Calculated properties

At the PBEsol level, K2NaAlF6 (Fm-3m) shows a PBEsol percentage of the other modes' thermal expansion cancelled at 300 K by phonons that stiffen on expansion of 0.0 %.
According to PBEsol, rock-salt cesium fluoride (Fm-3m) has a PBEsol percentage of the other modes' thermal expansion cancelled at 300 K by phonons that stiffen on expansion of 3 %.